Simulation summary

crystal & symmetry & case & functional & remark & result \\
\hline
As2 Au1 K5 & P63/mmc & selenium substitutional on arsenic (Se(As)), 1 out of 8 & DFT-PBE & doubtful & net μ_spin per cell 0.281 μB; largest atomic spin magnetic moment 0.010 μB \\
Ca2 Mn3 O8 & C2/m & antimony substitutional on manganese (Sb(Mn)) (site 2 of 2), 1 out of 6 & DFT-r2SCAN & doubtful: the moment doesn't fit the electron count, so bands are partly filled on this k-mesh & net μ_spin per cell 14.49 μB; largest atomic spin magnetic moment 2.966 μB \\
O6 Te1 Y2 & R-3 & neutral hydrogen interstitial defect (H(i)), supercell of 36 atoms & DFT-PBEsol & - & net μ_spin per cell 1 μB; largest atomic spin magnetic moment 0.219 μB \\
rock-salt MgS & - & neutral magnesium self-interstitial (Mg(i)), supercell of 54 atoms & DFT-r2SCAN & doubtful: the moment doesn't fit the electron count, so bands are partly filled on this k-mesh & net μ_spin per cell 1.25 μB; largest atomic spin magnetic moment 0.048 μB \\
B1 N1 & P-6m2 & silicon substitutional on nitrogen (Si(N)) (site 2 of 2), 1 out of 18 & rev-vdW-DF2 & - & net μ_spin per cell 1 μB; largest atomic spin magnetic moment 0.250 μB \\
ilmenite-type MnSnO3 & - & niobium substitutional on tin (Nb(Sn)), 1 out of 8 & DFT-PBE & doubtful & net μ_spin per cell 0.029 μB; largest atomic spin magnetic moment 4.066 μB \\
cubic BaZrO3 & - & nitrogen substitutional on oxygen (N(O)), 8.33% N-doped & vdW-DF2 & - & net μ_spin per cell 1 μB; largest atomic spin magnetic moment 0.724 μB \\
ordered W0.5Mo0.5O3 & P4cc & neutral tungsten monovacancy (V(W)), supercell of 32 atoms & DFT-PBE & - & net μ_spin per cell 6 μB; largest atomic spin magnetic moment 1.331 μB \\
Tl3NbS2Se2 & Fmm2 & neutral S-on-Tl antisite (6-fold site), 32-atom cell & DFT-PBE & - & net μ_spin per cell 0.979 μB; largest atomic spin magnetic moment 0.161 μB \\
Al1 Ga1 In2 P4 & R3m & neutral phosphorus antisite on the gallium site (P(Ga)), supercell of 32 atoms & DFT (LDA) & doubtful & net μ_spin per cell 0.082 μB \\
α-PtO2 & P-3m1 & bromine substitutional on oxygen (Br(O)), 1 out of 18 & PBE+D3(BJ) & doubtful & net μ_spin per cell 0.405 μB; largest atomic spin magnetic moment 0.069 μB \\
ordered Ga0.5Al0.5P & R3m & neutral phosphorus monovacancy (V(P)) (next to 3 Al and 1 Ga), supercell of 28 atoms & DFT-PBE & - & net μ_spin per cell 0.999 μB; largest atomic spin magnetic moment 0.192 μB \\
Ga4Te3S & P3m1 & As substituting for Te (site 3 of 3), 16.7% As & vdW-DF-C09 & doubtful & net μ_spin per cell 0.102 μB; largest atomic spin magnetic moment 0.069 μB \\
Ge1 Hf1 O8 Si1 Zr1 & I-4 & neutral hafnium monovacancy (V(Hf)), supercell of 48 atoms & revPBE & - & net μ_spin per cell 4 μB; largest atomic spin magnetic moment 0.494 μB \\
ScGaAlN3 & Imm2 & neutral N vacancy (site 2 of 3), 30-atom cell & revPBE & doubtful & net μ_spin per cell 0.260 μB; largest atomic spin magnetic moment 0.033 μB \\
Ge3 N4 & I-43d & neutral germanium monovacancy (V(Ge)), supercell of 28 atoms & DFT-r2SCAN & - & net μ_spin per cell 4 μB; largest atomic spin magnetic moment 0.295 μB \\
ordered MoS0.5Te1.5 & P3m1 & neutral molybdenum monovacancy (V(Mo)) (next to 3 S and 3 Te), supercell of 24 atoms & DFT (LDA) & doubtful & net μ_spin per cell 0.001 μB \\
Ba3 S1 Se2 & P-6m2 & neutral barium monovacancy (V(Ba)) (site 2 of 4), supercell of 36 atoms & DFT-PBE & doubtful: the moment doesn't fit the electron count, so bands are partly filled on this k-mesh & net μ_spin per cell 1.806 μB; largest atomic spin magnetic moment 0.128 μB \\
MnTiO3 & R3c & neutral Mn vacancy, 40-atom cell & RPBE & - & net μ_spin per cell 3 μB; largest atomic spin magnetic moment 4.401 μB \\
MoSSe & P-6m2 & Sb substituting for Se, under +2% of biaxial strain in the (0001) plane, 1 in 8 & revPBE & doubtful: the moment doesn't fit the electron count, so bands are partly filled on this k-mesh & net μ_spin per cell 0.754 μB; largest atomic spin magnetic moment 0.131 μB \\
La1 O8 Ta2 Y1 & P2 & tungsten substitutional on tantalum (W(Ta)) (site 1 of 2), 1 out of 4 & DFT-PBE & - & net μ_spin per cell 1 μB; largest atomic spin magnetic moment 0.862 μB \\
Cl1 Rb1 & R-3m & selenium substitutional on chlorine (Se(Cl)), +1% biaxial strain in the (111) plane, 1/16 doping & PBE+D3(BJ) & - & net μ_spin per cell 1 μB; largest atomic spin magnetic moment 0.916 μB \\
Al6 Ga1 P7 & Cm & neutral phosphorus monovacancy (V(P)) (site 6 of 7), supercell of 42 atoms & DFT (LDA) & doubtful: the moment doesn't fit the electron count, so bands are partly filled on this k-mesh & net μ_spin per cell 0.820 μB; largest atomic spin magnetic moment 0.113 μB \\
Ge1 Mg2 O6 Ti1 & R3 & neutral magnesium monovacancy (V(Mg)) (site 2 of 2), supercell of 40 atoms & DFT-PBEsol & - & net μ_spin per cell 2 μB; largest atomic spin magnetic moment 0.294 μB \\
Cl4 Fe1 K1 & P21/c & selenium substitutional on chlorine (Se(Cl)) (site 2 of 4), 1 out of 16 & DFT-PBEsol & - & net μ_spin per cell 19 μB; largest atomic spin magnetic moment 3.724 μB \\
Ta2O5 & C2/m & neutral Ta vacancy, 28-atom cell & DFT-PBE & - & net μ_spin per cell 5 μB; largest atomic spin magnetic moment 1.113 μB \\
Al2CO & P-6m2 & Sn substituting for Al (next to 3 C and 2 O), 1 in 16 & DFT-PBEsol & doubtful & net μ_spin per cell 0.259 μB; largest atomic spin magnetic moment 0.009 μB \\
Al2 Ga1 In1 O6 & R3 & nitrogen substitutional on oxygen (N(O)) (site 1 of 2), 16.7% N-doped & DFT (LDA) & - & net μ_spin per cell 1 μB; largest atomic spin magnetic moment 0.525 μB \\
GeBi2Te4 & - & Ti substituting for Bi (site 2 of 2) in a sheet, 1 in 8 & DFT-PBE & doubtful & net μ_spin per cell 1 μB \\
Cu2ZnGeTe4 & I-4 & neutral Ge-on-Zn antisite, under +0.8% of biaxial strain in the (001) plane, 40-atom cell & DFT-r2SCAN & doubtful: the moment doesn't fit the electron count, so bands are partly filled on this k-mesh & net μ_spin per cell 0.877 μB; largest atomic spin magnetic moment 0.080 μB \\
SnPtS2Se2 & P3m1 & Bi substituting for Pt (site 2 of 2), 16.7% Bi & r²SCAN+D3(BJ) & doubtful & net μ_spin per cell 0.126 μB; largest atomic spin magnetic moment 0.013 μB \\
O2 Ti1 & Fd-3m & ytterbium substitutional on titanium (Yb(Ti)), 25% Yb-doped & DFT-PBE & - & net μ_spin per cell 2 μB; largest atomic spin magnetic moment 0.922 μB \\